First-principles data

* hydroxylated α-quartz SiO2(0001) (9.7 geminal OH/nm²), F atom (bonded to O of the surface; accepting an H bond from O) of reacted F2 (split into FHO (with OH from the slab, with no bond to the surface) and F (on Si)), surface concentration Γ = 0.70 nm⁻²: r²SCAN on r²SCAN+rVV10 geometries (remark: other products may be lower; less sure, as electrons probably drifted into a level that the hole pulls down) final-state Bader charge of F, including the core-hole charge 0.20 e, number of electrons gained by the adsorbate on core-hole formation from Bader analysis, which overestimates the charge transfer 0.58
* clean amorphous InGaZnO4, F atom (bonded to Ga and Zn of the surface) of reacted F2 (split into F (on Ga and Zn) and F (on Zn)), surface concentration Γ = 0.86 nm⁻²: r²SCAN on r²SCAN+rVV10 geometries (remark: one small patch, and a learned potential made the glass; other products may be lower) ground-state Bader charge of F -0.75 e, final-state Bader charge of F, including the core-hole charge -0.01 e, number of electrons gained by the adsorbate on core-hole formation from Bader analysis, which overestimates the charge transfer 0.25
* Si0.5Ge0.5(100)-2×1 with 1 ML of H (one on every dimer atom), F atom (in C4F6; bonded to C; F-C 1.37 Å; one of 3 alike) of reacted hexafluorobutadiene (inserted into a surface Ge-Si bond), surface concentration Γ = 0.82 nm⁻²: r²SCAN on r²SCAN+rVV10 geometries (remark: one random arrangement of the alloy; other products may be lower) ground-state Bader charge of F -0.66 e, final-state Bader charge of F, including the core-hole charge 0.06 e, number of electrons gained by the adsorbate on core-hole formation from Bader analysis, which overestimates the charge transfer 0.30, highest minus lowest initial-state F 1s core-level shift (CLS) among like atoms 0.19 eV
* GeO2(110) (rutile, fluorinated, 5.6 terminal F nm⁻² + 5.6 bridging F nm⁻²), surface F atom (bonded to Ge; level with the surface's top heavy atom; one of 6 alike): r²SCAN on r²SCAN+rVV10 geometries ground-state Bader charge of F -0.69 e, final-state Bader charge of F, including the core-hole charge 0.04 e
* clean TiN(100) slab, F atom (bonded to W, and to Ti of the surface; one of 4 alike) of intact adsorbed WF6, surface concentration Γ = 0.86 nm⁻²: r²SCAN on r²SCAN+rVV10 geometries ground-state Bader charge of F -0.69 e, final-state Bader charge of F, including the core-hole charge -0.03 e, number of electrons gained by the adsorbate on core-hole formation from Bader analysis, which overestimates the charge transfer 0.63, highest minus lowest initial-state F 1s core-level shift (CLS) among like atoms 0.09 eV
* zircon-type HfSiO4, F–vacancy defect pair (F_{O}–V_{O}), charge +1, atom: F with 1 Si at 1.79 Å and 2 Hf at 2.25 to 2.46 Å, part of the defect: r2SCAN ground-state Bader charge of F -0.86 e
* Ir(111)-(2×2) with 0.25 ML of O in fcc sites, F atom (bonded to C; one of 6 alike) of intact adsorbed hexafluoroacetylacetone (enol), surface concentration Γ = 0.98 nm⁻²: r²SCAN on r²SCAN+rVV10 geometries (remark: a bond of the surface opens) ground-state Bader charge of F -0.66 e, final-state Bader charge of F, including the core-hole charge 0.04 e, number of electrons gained by the adsorbate on core-hole formation from Bader analysis, which overestimates the charge transfer 0.56
* adsorbate-free Cu(111), F atom (bonded to Ge, and to Cu of the surface; F-Ge 1.97 Å, F-surface Cu 2.01 Å; one of 2 alike) of intact adsorbed GeF4, surface concentration Γ = 1.14 nm⁻²: r²SCAN on r²SCAN+rVV10 geometries (remark: at best metastable, as a reacted form is lower) ground-state Bader charge of F -0.73 e, final-state Bader charge of F, including the core-hole charge -0.05 e, number of electrons gained by the adsorbate on core-hole formation from Bader analysis, which overestimates the charge transfer 0.50